Calculated properties

At the r2SCAN level, orthorhombic Pt$_5$ZnGa$_2$ [Cmmm] (remark: metallic, and in good metals electrons carry most of the heat) shows a K/G of 2.80, a longitudinal wave speed c$_L$ of 4.39 km/s, a transverse speed of sound of 2.16 km/s, a Debye-averaged speed of sound of 2.43 km/s, a Debye temp. of 295 K and a minimum lattice thermal conductivity of 0.81 W m-1 K-1.